We ran HSE06 ΔSCF on r2SCAN geometries on a Ga atom (with a share of the trapped electrons; neighbours O at 1.84, 1.86 and 2.03 Å; nearest metal Ga at 2.37 Å; 1.58 Å from the defect) at an O vacancy (charge 0; the missing O was bonded to 3 Ga; nearest metals Ga at 1.6 Å, Ga at 1.7 Å, Zn at 3.4 Å, Zn at 3.4 Å and Ga at 3.5 Å) in a-Ga-Zn-O (cation ratio Ga:Zn = 2:1) (remark: not checked against measurements; a learned potential made the glass; includes a lasting rearrangement of the glass) and found that its core-electron binding energy shift ΔCEBE of Ga 2p from the Ga mean in the defect-free film is -0.33 eV.

When a Ga atom (neighbours O at 1.82, 1.84 and 1.85 Å; H at 1.62 Å; nearest metal Ga at 3.11 Å; 1.62 Å from the defect) at an O vacancy holding one H (charge -1; as H on metal; the missing O was bonded to 3 Ga; nearest metals Ga at 1.8 Å, Ga at 1.8 Å, Ga at 2.5 Å, Ga at 3.4 Å and Ga at 3.7 Å) in a-Ga-Zn-O (cation ratio Ga:Zn = 5:1) is calculated with LAK ΔSCF on r2SCAN geometries (remark: not checked against measurements; a learned potential made the glass; metals trap two of the electrons; without the cell's charged background, about 0.2 eV higher per unit of positive charge), the core-electron binding energy shift ΔCEBE of Ga 2p from the Ga mean in the defect-free film is -0.07 eV.

We ran LAK ΔSCF on r2SCAN geometries on a Ga atom (neighbours O at 1.84, 1.86, 1.90 and 1.93 Å; nearest metal Ga at 2.84 Å; 2.55 Å from the defect) at an O vacancy (charge +2; the missing O was bonded to 3 Ga; nearest metals Ga at 2.3 Å, Ga at 2.3 Å, Ga at 2.5 Å, Ga at 3.1 Å and Ga at 3.1 Å) in glassy Ga2O3 (remark: not checked against measurements; a learned potential made the glass; without the cell's charged background, about 0.2 eV higher per unit of positive charge) and found that its core-electron binding energy shift ΔCEBE of Ga 2p from the Ga mean in the defect-free film is 0.67 eV.

We ran HSE06 ΔSCF on r2SCAN geometries on a Ga atom (with a share of the trapped electrons; neighbours O at 1.87, 1.92 and 1.92 Å; nearest metal In at 2.72 Å; 1.68 Å from the defect) at an O vacancy (charge 0; the missing O was bonded to 2 In and 1 Ga; nearest metals Ga at 1.7 Å, In at 1.9 Å, In at 2.4 Å, In at 3.0 Å and Ga at 3.1 Å) in a-In-Ga-O (cation ratio In:Ga = 2:1) (remark: not checked against measurements; a learned potential made the glass) and found that its core-electron binding energy shift ΔCEBE of Ga 2p from the Ga mean in the defect-free film is -0.44 eV.

We ran r2SCAN ΔSCF on a Ga atom (neighbours O at 1.87, 1.89, 1.95 and 2.12 Å; H at 1.73 Å; nearest metal Zn at 2.69 Å; 1.73 Å from the defect) at an O vacancy holding one H (charge +1; as H on metal; the missing O was bonded to 2 Ga and 1 Zn; nearest metals Zn at 1.9 Å, Ga at 2.0 Å, Ga at 2.4 Å, Zn at 3.2 Å and Ga at 3.3 Å) in a-Ga-Zn-O (cation ratio Ga:Zn = 1:2) (remark: not checked against measurements; a learned potential made the glass; without the cell's charged background, about 0.2 eV higher per unit of positive charge) and found that its core-electron binding energy shift ΔCEBE of Ga 2p from the Ga mean in the defect-free film is 0.43 eV.